A Ga atom (bonded to 4 O; 3.63 Å from the defect) at interstitial H (charge -1; as H on metal; nearest metals Zn at 1.7 Å, Ga at 1.7 Å, Zn at 2.7 Å, Ga at 3.2 Å and Ga at 3.2 Å) in InGaZnO4 with an amorphous structure was studied in LAK on r2SCAN geometries (remark: such values missed their lab check; a learned potential made the glass; usually not the lowest form at this charge), where its gallium-71 quadrupolar coupling C_Q equals 21.7 MHz.